Compound & Case & Method & Shortest W-W distance in the cluster [angstrom] & Shortest distance to a surface Ta atom [angstrom] & net Bader charge of the cluster [e] & Σm_Hirshfeld over the cluster atoms (spin only) [μB] & Cluster–support adhesion energy, E$_{adh}$ (gas-phase cluster fixed in the adsorbed geometry as reference, positive for binding) [eV] \\
\hline
6-atom tungsten nucleus on clean θ-TaN(0001) (Ta-terminated) & most stable flat-lying geometry & PBEsol & 2.35 & 2.57 & -1.94 & 0.0 & 23.74 \\